{"formula": "B4OsRe", "sg": "Pmm2", "xc": "DFT-r2SCAN", "density [g/cm³]": 12.72, "energy above competing phases [meV/atom]": 68, "cohesive energy [eV/atom]": 6.99, "states at Fermi level [per eV per atom]": 0.19}
{"formula": "NdNiGe3", "sg": "Cmmm", "case": "(101) surface, no spin", "xc": "DFT-r2SCAN", "work function [eV]": 3.73}
{"formula": "Br4CsSc", "sg": "P2_1/c", "xc": "DFT-HSE06", "theoretical band gap [eV]": 4.55}
{"formula": "Cl8HfZr", "sg": "I-4m2", "xc": "r²SCAN+rVV10", "energy of formation [eV/atom]": -2.08}
{"formula": "C3Ca3N6O4Si2", "sg": "P-31m", "xc": "PBE0", "theoretical band gap [eV]": 5.51}
{"formula": "Sr3WO6", "sg": "P21/c", "xc": "r²SCAN+U", "shear modulus [GPa]": 54, "Young's modulus [GPa]": 141}
{"formula": "AsGeTe", "sg": "Pnna", "case": "temperature: 300", "xc": "derived from AMSET without the carriers' screening of phonons (r²SCAN's bands fitted to HSE06's, with spin-orbit coupling), and from the phonons' Boltzmann equation (r²SCAN+rVV10)", "peak figure of merit with electrons at 600 K for the lattice scaled from 300 K": 0.45}
{"formula": "B8CaO16Sr3", "sg": "Pba2", "xc": "DFT-r2SCAN", "remark": "without LO-TO splitting", "top optical phonon [cm-1]": 1598}
{"formula": "NaHf4S7", "sg": "R3m", "case": "(0001) surface", "xc": "r²SCAN+rVV10", "surface energy [J/m2]": 0.15}
{"formula": "AgPt2Sn3Th2Tm", "sg": "P3m1", "xc": "r²SCAN+rVV10", "bulk modulus [GPa]": 106}
{"formula": "HfPo2Te3", "sg": "Cmcm", "xc": "rev-vdW-DF2", "remark": "with spin-orbit coupling", "energy above competing phases [meV/atom]": 63}
{"formula": "PdF2-type F2Mg", "xc": "TASK", "theoretical excess of the least direct gap over the band gap in TASK [eV]": 0.00}